First-principles data

| Formula | Space group | Case | Method | Remark | Result |
|---|---|---|---|---|---|
| orthorhombic Ni2CoTa | Amm2, no. 38 | +3% isotropic strain within the (001) plane | vdW-DF2 | - | density of electronic states g(E) within roughly 0.2 eV on either side of the Fermi level 0.478 states/eV per atom |
| tetragonal Pb3Ge2Sn | I-4m2, no. 119 | -0.75% isotropic strain within the (001) plane | r2SCAN meta-GGA | - | density of electronic states g(E) within roughly 0.2 eV on either side of the Fermi level 0.227 states/eV per atom; E_strained − E_unstrained 0.795 meV atom⁻¹; average of the two in-plane principal stresses (tension taken as positive) -0.374 GPa |
| trigonal TiTa2SiC4 | P3m1, no. 156 | -1% isotropic strain within the (10-10) plane | DFT (PBEsol) | - | density of electronic states g(E) within roughly 0.2 eV on either side of the Fermi level 0.428 states/eV per atom; E_strained − E_unstrained 2.039 meV atom⁻¹; average of the two in-plane principal stresses (tension taken as positive) -2.754 GPa |
| Mo2As3 | C2/m | -1.6% biaxial strain in the (001) plane | r²SCAN+SOC | - | density of electronic states g(E) within roughly 0.2 eV on either side of the Fermi level 0.370 states/eV per atom |
| CuO | Cmce | - | rev-vdW-DF2 | - | density of electronic states g(E) within roughly 0.2 eV on either side of the Fermi level 0.764 states/eV per atom |
| AlB2-type NbB2 | P6/mmm | - | WC | - | density of electronic states g(E) within roughly 0.2 eV on either side of the Fermi level 0.333 states/eV per atom; average electron speed at the Fermi level 8.302 10⁵ m/s |
| Mn5Ir4 | I4/mmm | at 3 GPa | HSE06 hybrid DFT | not the ground state; doubtful: the cell isn't fully relaxed | density of electronic states g(E) within roughly 0.2 eV on either side of the Fermi level 0.691 states/eV per atom; near-EF spin polarization 1.99 %; highest spin moment of any atom 4.158 Bohr magnetons |
| orthorhombic WVB4 | Pmmm, no. 47 | uniaxially strained by +2% along [100], zero transverse strain | MS-PBEl | - | density of electronic states g(E) within roughly 0.2 eV on either side of the Fermi level 0.410 states/eV per atom |
| hexagonal Pt6CrTa | P-6m2, no. 187 | - | HISS | - | density of electronic states g(E) within roughly 0.2 eV on either side of the Fermi level 0.437 states/eV per atom; near-EF spin polarization -16.13 %; highest spin moment of any atom 3.531 Bohr magnetons |
| rhombohedral MoCu2Cl6 | R3, no. 146 | - | HLE17 | - | density of electronic states g(E) within roughly 0.2 eV on either side of the Fermi level 0.596 states/eV per atom; near-EF spin polarization 99.95 %; highest spin moment of any atom 2.234 Bohr magnetons |
| cubic AlCaBr6 | Fm-3m, no. 225 | - | rSCAN | - | density of electronic states g(E) within roughly 0.2 eV on either side of the Fermi level 0.953 states/eV per atom |
| La4PtZn2Pd | Pmm2 | on the lattice of La4PtNi2Pd | OFR2 | - | density of electronic states g(E) within roughly 0.2 eV on either side of the Fermi level 0.984 states/eV per atom |
| tetragonal CoIrZr2 | P4/mmm, no. 123 | - | WC | - | density of electronic states g(E) within roughly 0.2 eV on either side of the Fermi level 0.879 states/eV per atom; average electron speed at the Fermi level 4.220 10⁵ m/s; near-EF spin polarization 4.68 %; highest spin moment of any atom 1.172 Bohr magnetons |
| La6GePb2 | Amm2 | on the lattice of La6GeSb2 | mBEEF | - | density of electronic states g(E) within roughly 0.2 eV on either side of the Fermi level 0.800 states/eV per atom |
| trigonal Lu3As2Se | P-3m1, no. 164 | lattice parameters set to Sc3As2Se values | DFT (PBEsol) | - | density of electronic states g(E) within roughly 0.2 eV on either side of the Fermi level 0.215 states/eV per atom |
| hexagonal GaCoU | P-62m, no. 189 | - | PBEsol+SOC | - | density of electronic states g(E) within roughly 0.2 eV on either side of the Fermi level 1.473 states/eV per atom; highest spin moment of any atom 0.961 Bohr magnetons; maximum magnitude of the site-projected orbital moment 0.960 Bohr magnetons |
| rhombohedral Al4RhNi2 | R-3m, no. 166 | - | DFT-LDA | - | density of electronic states g(E) within roughly 0.2 eV on either side of the Fermi level 0.252 states/eV per atom |
| orthorhombic Rh2Cu2WMo | Imm2, no. 44 | - | r2SCAN meta-GGA | - | density of electronic states g(E) within roughly 0.2 eV on either side of the Fermi level 0.960 states/eV per atom |
| CoNi2CuSn4 | P3m1 | - | HISS | - | density of electronic states g(E) within roughly 0.2 eV on either side of the Fermi level 0.395 states/eV per atom |
| tetragonal IrNiBaSi2 | I-4m2, no. 119 | - | HSE06 hybrid DFT | - | density of electronic states g(E) within roughly 0.2 eV on either side of the Fermi level 0.371 states/eV per atom |
| monoclinic Cu7Hg3 | C2/m, no. 12 | -1.5% uniaxial deformation along [001] | DFT (PBEsol) | - | density of electronic states g(E) within roughly 0.2 eV on either side of the Fermi level 0.275 states/eV per atom; applied uniaxial stress (σ > 0 for tension) -2.244 GPa |
| tetragonal Zr2Ti2O | P4/mmm, no. 123 | +1.6% isotropic strain within the (110) plane | OFR2 | - | density of electronic states g(E) within roughly 0.2 eV on either side of the Fermi level 1.020 states/eV per atom; E_strained − E_unstrained 6.226 meV atom⁻¹; average of the two in-plane principal stresses (tension taken as positive) 3.968 GPa |
| BaAu | Pnma | - | r²SCAN+D3(BJ) | - | density of electronic states g(E) within roughly 0.2 eV on either side of the Fermi level 0.632 states/eV per atom |
| orthorhombic Cu3Pt | Pmm2, no. 25 | - | HSE06 hybrid DFT | - | density of electronic states g(E) within roughly 0.2 eV on either side of the Fermi level 0.219 states/eV per atom |